NbZrSe$_4$ (P2/m) by r2SCAN+D3(BJ) -> E$_{form}$ -1.23 eV atom⁻¹
MnGa12 (Im-3), (001) surface, 7.5 Å film by PBEsol -> net magnetization 0.20 μB/atom